Q: What does HSE06-D3//r2SCAN+rVV10 give for AsH<sub>3</sub> on the fully Si–Cl terminated Si(111) surface (coverage 0.87 per nm², intact) (remark: not checked against measurements)?
A: The adsorption energy (negative if bound) is -0.20 eV.

Task: estimate the ωB97M-V//r2SCAN+rVV10 result for PH<sub>3</sub> on the clean SrO-terminated tetragonal SrTiO<sub>3</sub>(001) surface (coverage 0.83 per nm², intact) (remark: not checked against measurements; the real surface's reconstruction is left out).
Answer: adsorption energy (negative if bound) -0.40 eV

Task: estimate the optB88-vdW//rev-vdW-DF2 result for CH<sub>3</sub>OH adsorbed on Mo(110) with an O precoverage of 6.2 nm⁻² (1.12 nm² cell) (remark: the same calculation in rev-vdW-DF2 missed its lab check on clean surfaces).
Answer: adsorption energy (negative if bound) -0.97 eV and change in adsorption energy from the clean surface (positive if weaker) -0.10 eV

Task: estimate the RPBE-D3//r2SCAN+rVV10 result for WF<sub>6</sub> on wurtzite ZnO(0001) fluorinated with 5.6 nm⁻² bridging F (coverage 0.92 per nm², intact) (remark: not checked against measurements; the slab has an unscreened polarization field; at best metastable, as a reacted form is lower in r2SCAN+rVV10; a bond of the surface opens).
Answer: adsorption energy (negative if bound) -0.42 eV

Task: estimate the rev-vdW-DF2 result for adsorbed HCl on the mixed Ru/Si-terminated (110) surface of CsCl-type RuSi with a precoverage of 7.2 Cl atoms per nm² (0.97 nm² cell) (remark: this method missed its lab check on clean surfaces; an adsorbed state may be short-lived).
Answer: adsorption energy (negative if bound) -0.39 eV

Q: What does RPBE-D3//r2SCAN+rVV10 give for AsH<sub>3</sub> over fluorinated c-In<sub>2</sub>O<sub>3</sub>(111) (bixbyite, 3.4 F_br per nm²) (coverage 0.56 per nm², intact) (remark: not checked against measurements)?
A: The adsorption energy (negative if bound) is -0.56 eV.

Task: estimate the optB88-vdW//rev-vdW-DF2 result for CHCCCH adsorbed on Rh(100) (remark: the same calculation in rev-vdW-DF2 missed its lab check).
Answer: adsorption energy (negative if bound) -4.74 eV and formation energy (against CH4(g) and H2(g)) 3.97 eV

Task: estimate the r2SCAN+rVV10 result for MgCp2 adsorbed on bare In0.5Ga0.5As(110) (coverage 0.69 per nm², intact) (remark: this method missed its lab check; partly dissociated, with a bond stretched by over 18%; the alloy is an ordered stand-in).
Answer: adsorption energy (negative if bound) -1.03 eV

Task: estimate the rev-vdW-DF2//r2SCAN+rVV10 result for Ta(NMe2)5 adsorbed on GaN(0001), with OH on three in four of the top Ga atoms and H2O on the rest (coverage 0.95 per nm², intact) (remark: not checked against measurements; the slab has an unscreened polarization field; the surface is metastable, as it has a lower form).
Answer: adsorption energy (negative if bound) -0.65 eV

Task: estimate the optB88-vdW//rev-vdW-DF2 result for CuI(ads) on θ-CuAl<sub>2</sub>(001) (Al-term., 21.9 Cu/nm² preadsorbed) (1.46 nm² cell) (remark: the same calculation in rev-vdW-DF2 missed its lab check on clean surfaces; the surface itself rearranges; the layer rearranges into a lower form than its reference; an adsorbed state may be short-lived; it may split as it lands; the layer has a lower arrangement that the search missed; the layer is metastable).
Answer: adsorption energy (negative if bound) -3.22 eV

Task: estimate the RPBE//rev-vdW-DF2 result for a single Cl atom bound to the Si-terminated tetragonal WSi<sub>2</sub>(112) slab already carrying 14.5 F adatoms per nm² (1.24 nm² cell) (remark: the same calculation in rev-vdW-DF2 missed its lab check on clean surfaces; the surface itself rearranges; the layer rearranges into a lower form than its reference; the layer has a lower arrangement that the search missed; may include a further rebuilding of the surface).
Answer: adsorption energy (negative if bound) -2.06 eV

Q: What does r2SCAN+rVV10//rev-vdW-DF2 give for AlH<sub>2</sub>(Me-amd) adsorbed on Al/Ru-terminated RuAl(110) (Me-amd: N,N'-dimethylacetamidinate) (remark: the same calculation in rev-vdW-DF2 missed its lab check; the slab's lower magnetic state isn't used)?
A: The adsorption energy (negative if bound) is -4.41 eV and the formation energy (against Al(s), CH4(g), NH3(g) and H2(g)) is 0.34 eV.